We ran DFT (PBEsol) on Al5As2Sb3 (space group Cm) (remark: without LO-TO splitting) and found that its top optical phonon is 342 cm-1.
When Ba2TaS2Se2 (space group I4/mmm) is calculated with PET-MAD-S 1.6 (machine-learned potential) (remark: without LO-TO splitting), the top optical phonon is 349 cm-1.